Calculated properties

| Formula | Symmetry | System | Theory | Remark | Result | lab value |
|---|---|---|---|---|---|---|
| monoclinic Zn₂CdSSe₂ | Cm | - | SevenNet-l3i5 (machine-learned potential) | - | Hill-averaged shear modulus GH 18.90 GPa; Young's modulus (Voigt–Reuss–Hill average) 50.94 GPa; polycrystalline Poisson's ratio ν (Hill average) 0.348; polycrystalline P-wave velocity 4.053 km s⁻¹; transverse sound velocity vt of the polycrystalline aggregate 1.958 km s⁻¹; θD^el 226.2 K | - |
| orthorhombic Al₂Ni₂CoTi | Cmmm | (010) surface, 6.2 Å film | vdW-DF2 | - | electronic DOS in a window of about ±0.2 eV centered on the Fermi energy 0.632 states/eV per atom | - |
| cubic IrMn₂Si | F4̄3m | (110) surface, 8.1 Å film | DFT (LDA) | doubtful | E_vac − EF 4.80 eV | - |
| HfSnS2Te2 | P-3m1 | neutral S vacancy, 24-atom cell | HSE06+D3(BJ) | - | electronic DOS in a window of about ±0.4 eV centered on the Fermi energy 0.145 states/eV per atom | - |
| tetragonal ordered Hf₀.₅Zr₀.₅Si₀.₅Ge₀.₅O₄ | I4̄m2 | - | SOGGA | - | K0 220 GPa | - |
| trigonal ordered InP₀.₆₂₅As₀.₃₇₅ | P3m1 | neutral In vacancy defect (site 6 of 8), 48-atom cell, from the pure elements | MACE-MPA-0 (machine-learned potential) | - | formation enthalpy 3.18 eV | - |
| La8As3P3N | R-3m | neutral As-on-P antisite, 30-atom cell, from the pure elements | r2SCAN+SOC | doubtful: it includes the strain energy of another functional's geometry | formation enthalpy 0.05 eV | - |
| BaRh2Zn | R-3m | (11-20) surface, 4.4 Å film | DFT-r2SCAN | - | surface energy 1.14 J m⁻² | - |
| ZrTiTe4 | P2/m | Ru substituting for Ti, 1 in 4 | DFT-HSE06 | - | electronic DOS in a window of about ±0.4 eV centered on the Fermi energy 0.246 states/eV per atom | - |
| monoclinic V₂Ti₃C₅ | C2/m | - | DFT (LDA) | - | electronic DOS in a window of about ±0.4 eV centered on the Fermi energy 0.355 states/eV per atom | - |
| Na4NpO5 | I4/m | neutral O vacancy (5-fold site), 30-atom cell, from the pure elements | MACE-MPA-0 (machine-learned potential) | - | formation enthalpy 4.76 eV | - |
| Y₂Sb | - | (001)-oriented slab, about 8 Å thick, with Lu for the outermost Y | PBEsol+SOC | - | E_vac − EF 2.93 eV | - |
| rhombohedral ordered In₀.₂₅Ga₀.₇₅N | R3m | C replacing N (site 3 of 4), 6.25% C | DFT-r2SCAN | - | lattice parameter a 3.265 Å; cell length c 32.49 Å; doped-site bond distance d_avg, averaged over the 4 nearest neighbours 2.066 Å; ΔV_atom/V_atom 0.413 % | - |
| BaRuPtO6 | P312 | - | DFT-PBEsol | - | computed Eg 0.00 eV | - |
| rhombohedral IrCaO₃ | R3̄ | (0001) surface, 4.8 Å film | DFT-HSE06 | - | largest atomic spin magnetic moment 0.540 Bohr magnetons | - |
| tetragonal ordered Zr₀.₅Ti₀.₅CuSi₂ | P4mm | neutral Si vacancy defect (next to 4 Si, 2 Ti and 2 Zr), 32-atom cell | r2SCAN+SOC | - | electronic DOS in a window of about ±0.4 eV centered on the Fermi energy 0.415 states/eV per atom | - |
| orthorhombic AlPtCa | Pbcm | - | DFT-r2SCAN | - | ΔEf -1.02 eV/atom | - |
| monoclinic SnMn₄O₈ | C2/m | - | DFT-r2SCAN | not the ground state | largest atomic spin magnetic moment 3.512 Bohr magnetons | - |
| Zr5TaSb2 | C2/c | neutral Ta vacancy, 32-atom cell | DFT-HSE06 | - | electronic DOS in a window of about ±0.4 eV centered on the Fermi energy 0.725 states/eV per atom | - |
| hexagonal Rh₃ScB₄ | P6₃/m | neutral B vacancy defect (8-fold site), 32-atom cell, from the pure elements | DFT-HSE06 | doubtful: it includes the strain energy of another functional's geometry | formation enthalpy 2.33 eV | - |
| tetragonal Rh₅Ru₄ | I4/mmm | (100) surface, 8.0 Å film | r2SCAN+rVV10 | doubtful: it includes the strain energy of another functional's geometry | surface energy 3.12 J m⁻² | - |
| tetragonal CuPd₂Fe | P4/mmm | - | EAM (force field) | doubtful: it relaxed to a cell whose proportions differ from the given one's by over 8% | frequency of the lowest Γ-point optical mode (negative values denote imaginary frequencies) 101.0 1/cm | - |
| trigonal S | P3₂21 | - | DFT (LDA) | doubtful: it relaxed to a cell whose proportions differ from the given one's by over 8% | Hill-averaged shear modulus GH 13.71 GPa; Young's modulus (Voigt–Reuss–Hill average) 34.89 GPa; polycrystalline Poisson's ratio ν (Hill average) 0.272; polycrystalline P-wave velocity 4.132 km s⁻¹; transverse sound velocity vt of the polycrystalline aggregate 2.312 km s⁻¹; θD^el 278.8 K | S (Fddd): Young's modulus = 19.4 GPa; S (amorphous, glassy): shear modulus = 2.1 GPa (273 K), Poisson's ratio = 0.379 (273 K); S (α, orthorhombic, Fddd): Debye temperature = 527 K (298 K) |
| tetragonal ordered PbS₀.₂Se₀.₄Te₀.₄ | I4mm | (010) surface, 9.3 Å film | GAM | - | ionization potential (IP) 4.32 eV | - |
| monoclinic AlZnMg₃ | C2/m | (100) surface, 10.4 Å film | rev-vdW-DF2 | doubtful: it includes the strain energy of another functional's geometry | surface energy 0.73 J m⁻² | - |
| monoclinic Ta₃Zr₂C₅ | C2/m | N replacing C (site 3 of 3), 1 in 15 | DFT-r2SCAN | - | electronic DOS in a window of about ±0.4 eV centered on the Fermi energy 0.236 states/eV per atom | - |
| Mg2Y3Ag | P4/mmm | (110) surface, 7.8 Å film | DFT-PBEsol | - | surface energy 1.09 J m⁻² | - |
| cubic MnHf | Fd3̄m | Ta replacing Hf, 1 in 12 | DFT-r2SCAN | doubtful: the cells may be in different spin or electronic states, so their differences needn't come from the stated change | electronic DOS in a window of about ±0.4 eV centered on the Fermi energy 0.884 states/eV per atom; total spin magnetic moment of the cell 5.193 Bohr magnetons | - |
| orthorhombic Nb₄LiO₆ | Pmmm | neutral Nb vacancy defect (site 1 of 3), 33-atom cell, from the pure elements | r2SCAN+SOC | doubtful: it includes the strain energy of another functional's geometry | formation enthalpy 2.74 eV | - |
| tetragonal NiCo₄Si₁₀ | I4/mmm | - | GFN1-xTB (tight binding) | - | K0 148 GPa | - |
| orthorhombic V₃C | Cmcm | (010) surface, 12.6 Å film | r2SCAN+rVV10 | - | electronic DOS in a window of about ±0.2 eV centered on the Fermi energy 0.734 states/eV per atom | - |
| tetragonal Ni₄Pt | I4/m | - | PBEsol+SOC | - | electronic DOS in a window of about ±0.2 eV centered on the Fermi energy 1.578 states/eV per atom; largest atomic spin magnetic moment 0.626 Bohr magnetons; maximum magnitude of the site-projected orbital moment 0.106 Bohr magnetons | - |